Hf2S3Se, Te substituting for Se in a sheet, 1 in 6; HSE06; VBM depth below vacuum: 6.5 eV
Cd2ZnWO6 [P2_1/c], (010) face, 11.0 Å film; r2SCAN; VBM depth below vacuum: 6.9 eV
AgGaTe2 [R3m], (11-20) face, 8.9 Å film; r2SCAN+SOC; VBM depth below vacuum: 5.2 eV
PbSnSe2 [P4/nmm], (100) surface, 8.5 Å film; HSE06; VBM depth below vacuum: 4.7 eV
LiBeAs [P6_3mc], (11-20) face, 3.8 Å film; r2SCAN; VBM depth below vacuum: 3.9 eV
InSbSSe2, neutral selenium antisite on the indium site in a sheet, 35-atom cell; PBEsol (remark: doubtful: the cell isn't fully relaxed); VBM depth below vacuum: 4.7 eV
Zn2CdS3 [Cmc2_1], (110) face, 5.8 Å film; r2SCAN; VBM depth below vacuum: 6.3 eV
AlSCl [P3m1], atomically thin sheet, 3 layers; HSE06+D3 (remark: doubtful); VBM depth below vacuum: 8.8 eV
BSe, silicon replacing boron in a sheet, 1 in 32; HSE06 (remark: doubtful); VBM depth below vacuum: 3.2 eV
Ba2Au2Sn [Immm], (010) surface, 6.4 Å film; r2SCAN+SOC; VBM depth below vacuum: 3.0 eV
BeCu2Br4 [I-42m], (100) face, 8.4 Å film; LDA; VBM depth below vacuum: 6.0 eV
Co2TeO3Cl2 [P2_1/m], atomically thin sheet, 1 layer; r2SCAN; VBM depth below vacuum: 6.8 eV